Simulation summary

orthorhombic trilithium heptaphosphide (Li3P7) [P212121, orthorhombic], H_{i} defect, growth conditions most conducive to defect formation | r2SCAN with HSE06 band edges (remark: further charges may be stable) | energy of defect formation with the Fermi level at the gap centre: 1.48 eV
monoclinic KSi2P3 [C2/c, monoclinic], C_{P} defect, 8f site at (0.15, 0.32, 0.82), most favorable growth conditions for the defect | r2SCAN with HSE06 band edges (remark: further charges may be stable) | energy of defect formation with the Fermi level at the gap centre: 1.70 eV
trigonal dimolybdenum carbide (Mo2C) [P-31m, trigonal], Ni at infinite dilution | r2SCAN (remark: it replaces Mo; with a chemical potential of -0.02 eV for the replaced atom) | solution energy relative to the elemental solute: 0.86 eV
monoclinic Al2Ti7O15(001) slab [C2/m, monoclinic], a half layer of O termination above 2 O | r2SCAN | work function φ: 3.6 eV
monoclinic hafnia, Sr_{Hf}–Sr_{Hf} center | HSE06 (remark: the host may rearrange around Sr_Hf–Sr_Hf(+1); a lower state of Sr_Hf–Sr_Hf(+1) may be missing) | total magnetic moment in charge state +1: 1 μB
orthorhombic CaAu2GeS4 [I222, orthorhombic] | r2SCAN+rVV10 | geometric thickness of one layer (without vdW radii): 2.76 Å | interlayer d-spacing of the bulk: 4.23 Å | closest interlayer contact distance: 3.23 Å
zinc-blende InP [F-43m], Mg on In's site, in the growth that favours it most | r2SCAN+rVV10 with HSE06 band edges | energy of defect formation with the Fermi level at the gap centre: 0.52 eV
trigonal La2TeS2(0001) slab [P-3m1, trigonal], S termination above La | r2SCAN+rVV10 | calculated forbidden gap width at the crystal surface: 2.12 eV
monoclinic zirconium dioxide, Ge_{Zr}–V_{O} center | HSE06 | pair binding energy (positive means attraction) for (Ge_{Zr}–V_{O})²⁺ from Ge_{Zr}⁰ + V_{O}²⁺: 0.82 eV | pair binding energy (positive means attraction) for (Ge_{Zr}–V_{O})⁰ from Ge_{Zr}²⁻ + V_{O}²⁺: 2.12 eV | pair binding energy (positive means attraction) for (Ge_{Zr}–V_{O})⁻ from Ge_{Zr}²⁻ + V_{O}⁺: 1.60 eV | pair binding energy (positive means attraction) for (Ge_{Zr}–V_{O})²⁻ from Ge_{Zr}²⁻ + V_{O}⁰: 1.05 eV
orthorhombic zirconium trisulfide (ZrS3) [Cmcm, orthorhombic], As_{S} defect, 8g site at (0.2, 0.91, 0.25) | r2SCAN+rVV10 with HSE06 band edges | spectral width of the emission at T = 300 K (h⁺ capture, initial q = -1): 0.26 eV
Pb2ZrTiO6 [R3m], interstitial W | HSE06 (remark: further charges may be stable) | (2+/0) level relative to the valence band maximum: 2.90 eV | (2+/0) level's depth below the conduction band minimum: 1.00 eV | (0/-) level relative to the valence band maximum: 3.29 eV | (0/-) level's depth below the conduction band minimum: 0.61 eV | (-/2-) level relative to the valence band maximum: 3.37 eV | (-/2-) level's depth below the conduction band minimum: 0.53 eV
tetragonal ordered Sn0.5Ge0.5O2 [I41md, tetragonal], V_{O} defect, 8b (0, 0.19, 0.73) | r2SCAN with HSE06 band edges | no. of unpaired electrons for defect charge +2: 0.00 | no. of unpaired electrons for defect charge +1: 1 | no. of unpaired electrons for defect charge 0: 0.00
orthorhombic Sr3AlP3 [Cmce, orthorhombic], S_{P} defect, 16g site at (0.16, 0.2, 0.62) | HSE06 (remark: further charges may be stable) | (+/0) level relative to the valence band maximum: 1.76 eV | (+/0) level's depth below the conduction band minimum: 0.03 eV
tetragonal hafnium orthosilicate (HfSiO4) [I41/amd, tetragonal], Si_{Hf}–V_{Hf} center | HSE06 | pair binding energy (positive means attraction) for neutral defects: 2.00 eV
monoclinic As2Se2S(001) slab [C2/m, monoclinic], As termination above Se, from the bulk band edges | r2SCAN+rVV10 | ionization energy: 4.9 eV
beta-strontium aluminate(10-10) slab [P63, hexagonal], 2 O termination above O | r2SCAN | occupied surface-state energy relative to the VBM: 1.09 eV | energy separation of unfilled surface states below the conduction-band bottom: 0.46 eV | scalar surface stress ½ Tr f (positive if tensile): -1.1 N/m